Computed values

We ran a collision-limit estimate on PBE0-D3(BJ) on the gas-phase reaction Zr(NMe2)3(NSi2H6) → Zr(NMe2)3 + NSi2H6 (NSi2H6: disilylamido) (remark: not checked against measurements) and found that its log10 k∞ (s⁻¹), upper bound, 200 °C is -30.4, its log10 k∞ (s⁻¹), upper bound, 300 °C is -21.7 and its log10 k∞ (s⁻¹), upper bound, 400 °C is -15.6. When the gas-phase reaction Si(GeH3)(NMe2)3 → Si(NMe2)3 + GeH3 is calculated with a collision-limit estimate on r2SCAN-D4//PBE0-D3(BJ) (remark: not checked against measurements), the log10 k∞ (s⁻¹), upper bound, 200 °C is -12.7, the log10 k∞ (s⁻¹), upper bound, 300 °C is -7.1 and the log10 k∞ (s⁻¹), upper bound, 400 °C is -3.3. We ran a collision-limit estimate on r2SCAN-D4//PBE0-D3(BJ) on the gas-phase reaction CHCl3 → CHCl2 + Cl (remark: not checked against measurements) and found that its log10 k∞ (s⁻¹), upper bound, 200 °C is -14.7, its log10 k∞ (s⁻¹), upper bound, 300 °C is -9.1 and its log10 k∞ (s⁻¹), upper bound, 400 °C is -5.1. When the gas-phase reaction Ti(SMe)4 → Ti(SMe)3 + SMe is calculated with a collision-limit estimate on ωB97M-V//PBE0-D3(BJ) (remark: not checked against measurements; unsure, as CCSD(T) disagrees), the log10 k∞ (s⁻¹), upper bound, 200 °C is -10.8, the log10 k∞ (s⁻¹), upper bound, 300 °C is -5.6 and the log10 k∞ (s⁻¹), upper bound, 400 °C is -2.0. We ran a collision-limit estimate on CCSD(T)//PBE0-D3(BJ) on the gas-phase reaction HfCl3(Me-amd) → HfCl3 + Me-amd (Me-amd: N,N'-dimethylacetamidinato) (remark: not checked against measurements; the program warned about an electronic state) and found that its log10 k∞ (s⁻¹), upper bound, 200 °C is -38.4, its log10 k∞ (s⁻¹), upper bound, 300 °C is -28.4 and its log10 k∞ (s⁻¹), upper bound, 400 °C is -21.4. When the gas-phase reaction MoCp(allyl)(CO)2 → Mo(allyl)(CO)2 + Cp is calculated with a collision-limit estimate on PBE0-D3(BJ) (remark: not checked against measurements; a ground state's spin is unsure), the log10 k∞ (s⁻¹), upper bound, 200 °C is -29.8, the log10 k∞ (s⁻¹), upper bound, 300 °C is -20.9 and the log10 k∞ (s⁻¹), upper bound, 400 °C is -14.6. We ran a collision-limit estimate on r2SCAN-D4//PBE0-D3(BJ) on the gas-phase reaction ReCp(CO)2(PEt3) → ReCp(CO)2 + PEt3 (remark: not checked against measurements) and found that its log10 k∞ (s⁻¹), upper bound, 200 °C is -13.2, its log10 k∞ (s⁻¹), upper bound, 300 °C is -7.3 and its log10 k∞ (s⁻¹), upper bound, 400 °C is -3.2. When the gas-phase reaction Be(OiPr)2 → Be(OiPr) + OiPr is calculated with a collision-limit estimate on PBE0-D3(BJ) (remark: not checked against measurements), the log10 k∞ (s⁻¹), upper bound, 200 °C is -35.1, the log10 k∞ (s⁻¹), upper bound, 300 °C is -25.6 and the log10 k∞ (s⁻¹), upper bound, 400 °C is -18.9. When the gas-phase reaction Pb(OtBu)4 → Pb(OtBu)3 + OtBu is calculated with a collision-limit estimate on ωB97M-V//PBE0-D3(BJ) (remark: not checked against measurements), the log10 k∞ (s⁻¹), upper bound, 200 °C is -2.4, the log10 k∞ (s⁻¹), upper bound, 300 °C is 1.7 and the log10 k∞ (s⁻¹), upper bound, 400 °C is 4.6. We ran a collision-limit estimate on ωB97M(2)//PBE0-D3(BJ) on the gas-phase reaction PtCl2(cod) → PtCl(cod) + Cl (cod: 1,5-cyclooctadiene) (remark: not checked against measurements) and found that its log10 k∞ (s⁻¹), upper bound, 200 °C is -22.1, its log10 k∞ (s⁻¹), upper bound, 300 °C is -15.1 and its log10 k∞ (s⁻¹), upper bound, 400 °C is -10.2. We ran a collision-limit estimate on ωB97M-V//PBE0-D3(BJ) on the gas-phase reaction Ti(SiH3)(NMe2)3 → Ti(NMe2)3 + SiH3 (remark: not checked against measurements) and found that its log10 k∞ (s⁻¹), upper bound, 200 °C is -7.4, its log10 k∞ (s⁻¹), upper bound, 300 °C is -2.9 and its log10 k∞ (s⁻¹), upper bound, 400 °C is 0.3. When the gas-phase reaction [Mg(NEtMe)2]2 → 2 Mg(NEtMe)2 is calculated with a collision-limit estimate on ωB97M(2)//PBE0-D3(BJ) (remark: not checked against measurements), the log10 k∞ (s⁻¹), upper bound, 200 °C is -7.4, the log10 k∞ (s⁻¹), upper bound, 300 °C is -2.6 and the log10 k∞ (s⁻¹), upper bound, 400 °C is 0.8. We ran a collision-limit estimate on CCSD(T)//PBE0-D3(BJ) on the gas-phase reaction MgCp(NHtBu) → MgCp + NHtBu (remark: not checked against measurements) and found that its log10 k∞ (s⁻¹), upper bound, 200 °C is -17.5, its log10 k∞ (s⁻¹), upper bound, 300 °C is -11.2 and its log10 k∞ (s⁻¹), upper bound, 400 °C is -6.7. We ran a collision-limit estimate on CCSD(T)//PBE0-D3(BJ) on the gas-phase reaction W(PF3)5 → W(PF3)4 + PF3 (remark: not checked against measurements) and found that its log10 k∞ (s⁻¹), upper bound, 200 °C is -2.4, its log10 k∞ (s⁻¹), upper bound, 300 °C is 1.1 and its log10 k∞ (s⁻¹), upper bound, 400 °C is 3.6. We ran a collision-limit estimate on ωB97M(2)//PBE0-D3(BJ) on the gas-phase reaction Co(CO)2(NO)(SMe2) → Co(CO)(NO)(SMe2) + CO (remark: not checked against measurements; the functionals disagree widely) and found that its log10 k∞ (s⁻¹), upper bound, 200 °C is -5.0, its log10 k∞ (s⁻¹), upper bound, 300 °C is -1.0 and its log10 k∞ (s⁻¹), upper bound, 400 °C is 1.8. When the gas-phase reaction ZrCp2Me2 → ZrCp2Me + Me is calculated with a collision-limit estimate on PBE0-D3(BJ) (remark: not checked against measurements), the log10 k∞ (s⁻¹), upper bound, 200 °C is -8.5, the log10 k∞ (s⁻¹), upper bound, 300 °C is -3.8 and the log10 k∞ (s⁻¹), upper bound, 400 °C is -0.5. We ran a collision-limit estimate on ωB97M-V//PBE0-D3(BJ) on the gas-phase reaction IF5 → IF4 + F (remark: not checked against measurements) and found that its log10 k∞ (s⁻¹), upper bound, 200 °C is -23.7, its log10 k∞ (s⁻¹), upper bound, 300 °C is -16.4 and its log10 k∞ (s⁻¹), upper bound, 400 °C is -11.3. When the gas-phase reaction ZnCl(NCO) → ZnCl + NCO is calculated with a collision-limit estimate on CCSD(T)//PBE0-D3(BJ) (remark: not checked against measurements), the log10 k∞ (s⁻¹), upper bound, 200 °C is -29.9, the log10 k∞ (s⁻¹), upper bound, 300 °C is -21.6 and the log10 k∞ (s⁻¹), upper bound, 400 °C is -15.7. When the gas-phase reaction SiMe(OMe)3 → SiMe(OMe)2 + OMe is calculated with a collision-limit estimate on r2SCAN-D4//PBE0-D3(BJ) (remark: not checked against measurements), the log10 k∞ (s⁻¹), upper bound, 200 °C is -33.3, the log10 k∞ (s⁻¹), upper bound, 300 °C is -24.1 and the log10 k∞ (s⁻¹), upper bound, 400 °C is -17.7. We ran a collision-limit estimate on PBE0-D3(BJ) on the gas-phase reaction SeMeF → SeMe + F (remark: not checked against measurements) and found that its log10 k∞ (s⁻¹), upper bound, 200 °C is -20.0, its log10 k∞ (s⁻¹), upper bound, 300 °C is -13.7 and its log10 k∞ (s⁻¹), upper bound, 400 °C is -9.3. We ran a collision-limit estimate on r2SCAN-D4//PBE0-D3(BJ) on the gas-phase reaction [Hf(OiPr)4]2 → 2 Hf(OiPr)4 (remark: not checked against measurements) and found that its log10 k∞ (s⁻¹), upper bound, 200 °C is 8.6 and its log10 k∞ (s⁻¹), upper bound, 300 °C is 11.4. We ran a collision-limit estimate on ωB97M(2)//PBE0-D3(BJ) on the gas-phase reaction Ir(iPr-amd)(CO)2 → Ir(iPr-amd)(CO) + CO (iPr-amd: N,N'-diisopropylacetamidinato) (remark: not checked against measurements) and found that its log10 k∞ (s⁻¹), upper bound, 200 °C is -13.1, its log10 k∞ (s⁻¹), upper bound, 300 °C is -7.7 and its log10 k∞ (s⁻¹), upper bound, 400 °C is -3.9. We ran a collision-limit estimate on ωB97M(2)//PBE0-D3(BJ) on the gas-phase reaction GeCl3(NSi2H6) → GeCl3 + NSi2H6 (NSi2H6: disilylamido) (remark: not checked against measurements) and found that its log10 k∞ (s⁻¹), upper bound, 200 °C is -22.8, its log10 k∞ (s⁻¹), upper bound, 300 °C is -15.3 and its log10 k∞ (s⁻¹), upper bound, 400 °C is -10.1. We ran a collision-limit estimate on PBE0-D3(BJ) on the gas-phase reaction Ir(iPr-amd)(chd) → Ir(iPr-amd) + chd (chd: 1,3-cyclohexadiene, iPr-amd: N,N'-diisopropylacetamidinato) (remark: not checked against measurements) and found that its log10 k∞ (s⁻¹), upper bound, 200 °C is -25.5, its log10 k∞ (s⁻¹), upper bound, 300 °C is -17.5 and its log10 k∞ (s⁻¹), upper bound, 400 °C is -11.8. We ran a collision-limit estimate on ωB97M-V//PBE0-D3(BJ) on the gas-phase reaction ZrCl3(hfac) → ZrCl3 + hfac (hfac: hexafluoroacetylacetonato) (remark: not checked against measurements) and found that its log10 k∞ (s⁻¹), upper bound, 200 °C is -33.3, its log10 k∞ (s⁻¹), upper bound, 300 °C is -23.9 and its log10 k∞ (s⁻¹), upper bound, 400 °C is -17.3. When the gas-phase reaction YCl2(NCO) → YCl2 + NCO is calculated with a collision-limit estimate on CCSD(T)//PBE0-D3(BJ) (remark: not checked against measurements), the log10 k∞ (s⁻¹), upper bound, 200 °C is -38.7, the log10 k∞ (s⁻¹), upper bound, 300 °C is -28.7 and the log10 k∞ (s⁻¹), upper bound, 400 °C is -21.8. We ran a collision-limit estimate on r2SCAN-D4//PBE0-D3(BJ) on the gas-phase reaction NbF5(thf) → NbF5 + THF (thf: tetrahydrofuran) (remark: not checked against measurements) and found that its log10 k∞ (s⁻¹), upper bound, 200 °C is 6.6, its log10 k∞ (s⁻¹), upper bound, 300 °C is 8.7 and its log10 k∞ (s⁻¹), upper bound, 400 °C is 10.1. We ran a collision-limit estimate on r2SCAN-D4//PBE0-D3(BJ) on the gas-phase reaction In(NMe2)2(OH) → In(NMe2)2 + OH (remark: not checked against measurements) and found that its log10 k∞ (s⁻¹), upper bound, 200 °C is -18.3, its log10 k∞ (s⁻¹), upper bound, 300 °C is -12.1 and its log10 k∞ (s⁻¹), upper bound, 400 °C is -7.6. We ran a collision-limit estimate on ωB97M-V//PBE0-D3(BJ) on the gas-phase reaction [MoF4]2 → 2 MoF4 (remark: not checked against measurements; a ground state's spin is unsure) and found that its log10 k∞ (s⁻¹), upper bound, 200 °C is 7.4, its log10 k∞ (s⁻¹), upper bound, 300 °C is 9.2 and its log10 k∞ (s⁻¹), upper bound, 400 °C is 10.5. When the gas-phase reaction SeMe(NMe2) → SeMe + NMe2 is calculated with a collision-limit estimate on CCSD(T)//PBE0-D3(BJ) (remark: not checked against measurements), the log10 k∞ (s⁻¹), upper bound, 200 °C is -3.6, the log10 k∞ (s⁻¹), upper bound, 300 °C is 0.3 and the log10 k∞ (s⁻¹), upper bound, 400 °C is 3.0. We ran a collision-limit estimate on PBE0-D3(BJ) on the gas-phase reaction GeMe3(NiPr2) → GeMe3 + NiPr2 (remark: not checked against measurements) and found that its log10 k∞ (s⁻¹), upper bound, 200 °C is -11.5, its log10 k∞ (s⁻¹), upper bound, 300 °C is -6.0 and its log10 k∞ (s⁻¹), upper bound, 400 °C is -2.2. We ran a collision-limit estimate on ωB97M(2)//PBE0-D3(BJ) on the gas-phase reaction Os(PF3)5 → Os(PF3)4 + PF3 (remark: not checked against measurements) and found that its log10 k∞ (s⁻¹), upper bound, 200 °C is -5.1, its log10 k∞ (s⁻¹), upper bound, 300 °C is -0.8 and its log10 k∞ (s⁻¹), upper bound, 400 °C is 2.2.